{"formula": "B3 AlSb", "case": "uniaxial [111] strain of -1%", "xc": "GGA-PBE", "remark": "doubtful", "static ε_r": 13.4, "measured": "unstrained AlSb (zincblende, F-43m): static permittivity = 11"}
{"formula": "Hf1 N2 Zr1", "sg": "P4/mmm, #123", "case": "uniaxial [100] strain of +1%", "xc": "SevenNet-0 (machine-learned potential)", "cell volume per atom [Å^3/atom]": 12.0}
{"formula": "MgCu2TiO4", "sg": "P-6m2", "xc": "AM05", "remark": "doubtful", "net magnetic moment μ [μ_B/atom]": 0.00}
{"formula": "Al1 As4 B1 Ga2", "sg": "Pm, #6", "case": "uniaxial [100] strain of +0.75%", "xc": "GGA-PBE", "distance from aluminum to the furthest atom in its first coordination sphere [angstrom]": 2.474, "mean transverse normal strain [%]": -0.222}
{"formula": "Al1 As2 In1", "sg": "Pmn21, #31", "xc": "r²SCAN", "cell volume per atom [Å^3/atom]": 25.5}
{"formula": "Al1 N3 Sc2", "sg": "R3, #146", "case": "at the lattice parameters of Ga2AlN3", "xc": "GGA-PBE", "static ε_r": 11.1}
{"formula": "VSi5C6", "sg": "P-4m2", "case": "at 2.5 GPa", "xc": "GGA-PBEsol", "cell parameter a [angstrom]": 3.079, "c [angstrom]": 13.14, "density [g/cm³]": 3.511, "average distance from each atom to its closest neighbor [angstrom]": 1.882, "minimum first-shell distance around V [angstrom]": 1.925, "distance from vanadium to the furthest atom in its first coordination sphere [angstrom]": 1.925}
{"formula": "Ca1 Nb2 O6 Ta1", "sg": "Amm2, #38", "xc": "GGA-PBE", "remark": "doubtful: it includes the strain energy of another functional's geometry", "formation energy per atom [eV per atom]": -2.30}
{"formula": "Al1 In1 O3", "sg": "R3c, #161", "xc": "SevenNet-0 (machine-learned potential)", "remark": "without LO-TO splitting", "highest Γ-point phonon frequency [1/cm]": 649}
{"formula": "Ge1 Si3", "sg": "Pmn21, #31", "case": "+1.5% (001) biaxial strain, out-of-plane dimension fixed", "xc": "LDA", "computed energy band gap [eV]": 0.37}
{"formula": "RuO4", "sg": "C2/c", "case": "+0.8% uniaxial strain along [001]", "xc": "rev-vdW-DF2", "strain-induced change in total energy [meV/atom]": -0.035, "axial stress under uniaxial loading (tensile positive) [GPa]": 0.149}
{"formula": "Al2 Ba1 Hf1 O6", "sg": "Imm2, #44", "xc": "GGA-PBE", "formation energy per atom [eV per atom]": -2.91}